Simulation summary

formula  space group  case  functional  result
zinc-blende ZnS  No. 216  interstitial Ta atom  DD-RSH-CAM  r_min(Ta–S), charge state q = +5 2.26 Å; r_min(Ta–S), charge state q = +3 2.53 Å; r_min(Ta–S), charge state q = +2 2.63 Å; r_min(Ta–Zn), charge state q = +1 2.49 Å; r_min(Ta–S), charge state q = -1 2.38 Å
stibnite (Sb₂S₃)  -  substitutional Ta on the Sb site, on the 4c site with 5 S neighbours at a mean 2.70 Å  DD-RSH-CAM  r_min(Ta–S), charge state q = -2 2.38 Å; off-center distance of the Ta dopant, charge state -2 0.21 Å